First-principles data

At the BEEF-vdW level, the (001) surface of CuZn2P2O8 (P-1) (18.4 Å film) shows an ionization potential of 7.48 eV.
According to r2SCAN, a Mgᵢ[0] center in Mg₈SrBa₃ (R3m, no. 160) (pure-element reservoirs, 48-atom supercell) (remark: doubtful: it includes the strain energy of another functional's geometry) has a formation energy of 1.66 eV.
At the HSE06 level, the (001) surface of PtSrGe (P2₁3, no. 198) (13.2 Å thick) shows a work function of 3.28 eV.
At the PBEsol level, Pb substituting for Ga (next to 6 Ga and 6 V) in V3MnGa2C2 (P3m1) (25% Pb) (remark: doubtful) shows a density of states within about 0.4 eV of the Fermi level of 0.716 states/eV per atom, a net spin moment of the cell of 3.103 μB and a largest spin moment on one atom of 1.498 μB.
At the LDA level, Ge substituting for Cr (12-fold site) in Cr23C6 (Fm-3m) (1 in 23) shows a density of states within about 0.4 eV of the Fermi level of 0.788 states/eV per atom.
According to HSE03, the (10-10) surface of CaSr₄Ba₇ (P-3m1, no. 164) (17.5 Å thick) has a work function of 2.34 eV.
At the r2SCAN+rVV10 level, the (100) surface of NiCoCaGe₂ (I-4m2, no. 119) (7.9 Å thick) shows a net magnetic moment of 0.21 μB per atom.
According to rVV10, a Rh_Zn center in ZnTe (P6₄22, no. 181) (substituted fraction x = 1/12) (remark: doubtful: the moment doesn't fit the electron count, so bands are partly filled on this k-mesh) has a net spin moment of the cell of 0.883 μB and a largest spin moment on one atom of 0.483 μB.
At the LDA level, a Snᵢ[0] center in orthorhombic SnCd₂O₄ (28-atom host supercell) shows a theoretical gap between filled and empty levels of 0.116 eV.
According to HSE06, Ni₂PdCa (R-3m, no. 166) has a density of states within about 0.4 eV of the Fermi level of 0.300 states/eV per atom, a spin polarisation near the Fermi level of -29.72 % and a largest spin moment on one atom of 0.714 μB.
At the PBEsol level, AuIn3 (Pmmn) shows a bulk modulus of 57 GPa.
At the PBEsol level, Li substituting for Ni in FeNi2 (P-3m1) (1 in 18) shows a lattice constant a of 2.468 Å, a lattice constant c of 6.059 Å, a mean distance from the doped site to its 12 nearest neighbours of 2.484 Å and a change in volume per atom of 0.095 %.
According to SevenNet-l3i5 (machine-learned potential), Pt₂GeSi (Pmma, no. 51) has a formation energy of -0.46 eV per atom.
According to optB88-vdW, the (10-10) surface of Al₂Ir₃Mn (P-3m1, no. 164) (11.0 Å thick) has a work function of 4.66 eV.
According to PBEsol, Ga₃Al₃Mn₂ (C222, no. 21) has a transverse speed of sound in a polycrystal of 3.286 km/s and an elastic Debye temperature of 454.2 K.
According to r2SCAN+D3(BJ), Al₂GaP₃ (Cc, no. 9) (remark: doubtful) has a mean electron effective mass of 0.33 electron masses.
According to r2SCAN, the (100) surface of VBa₂S₄ (I4/mmm, no. 139) (11.5 Å thick) has a net magnetic moment of 0.14 μB per atom.
At the r2SCAN level, a Vac_Ta[0] center (site 2 of 2) in MoWTa₂N₄ (P2/m, no. 10) (pure-element reservoirs, 32-atom supercell) shows a formation energy of 1.92 eV.
At the r2SCAN+D3(BJ) level, a Vac_Ir[0] center (site 1 of 2) in Ir₂Nb₃Ti₃ (Pmm2, no. 25) (pure-element reservoirs, 32-atom supercell) shows a formation energy of 5.70 eV.
At the r2SCAN+rVV10 level, a Vac_Cs[0] center in HgK₂Cs₂As₂ (R-3m, no. 166) (28-atom host supercell) (remark: doubtful) shows a net spin moment of the cell of 0.248 μB and a largest spin moment on one atom of 0.019 μB.
At the r2SCAN level, a Vac_Si[0] center (site 2 of 5) in Sn₂Si₅C₄Ge₃ (P1, no. 1) (28-atom host supercell) shows a density of states within about 0.4 eV of the Fermi level of 0.119 states/eV per atom.
At the PBEsol level, TiWB2 (Pmc21) shows a lowest optical phonon at the zone centre (negative if imaginary) of 164.4 cm⁻¹.
At the TM level, PtAu5Zn2 (R-3m) (far pair) shows a density of states within about 0.4 eV of the Fermi level of 0.350 states/eV per atom.
According to PBEsol, AlGaNP (Pmc2₁, no. 26) has a bulk modulus of 122 GPa.